Within DFT (r2SCAN), the strontium actinium tantalum nitride Sr<sub>2</sub>AcTaN<sub>4</sub> in #31 is found to have an electron density of states mass of 0.49 m_e, an effective density of conduction states at 300 K of 8.5e+18 per cm³, a distance to the next conduction band of 0.52 eV, a hole mass of 2.1 m_e, a hole density of states mass of 3.1 m_e and an effective density of valence states at 300 K of 1.4e+20 per cm³.
Within DFT (r2SCAN), intermetallic La<sub>4</sub>Zn<sub>3</sub>Al in #166 is found to have a shear modulus of 25.6 GPa, a Young's modulus of 65.3 GPa, a Poisson ratio of 0.27, a density of 6.03 g/cm³, a hydrostatic bulk modulus of 48.2 GPa and a universal anisotropy index of 1.1.
Ca7Sb3N2 in I4/mmm was studied in r2SCAN+rVV10, where its mean Bader basin volume (Ca) equals 14.3 Å³, its mean Bader basin volume (Sb) equals 51.8 Å³ and its mean Bader basin volume (N) equals 19.1 Å³.
Within DFT (r2SCAN), the magnesium ruthenium aluminum boride Mg<sub>2</sub>Ru<sub>5</sub>AlB<sub>2</sub> in #127 is found to have a net moment of 0.30 μB/atom.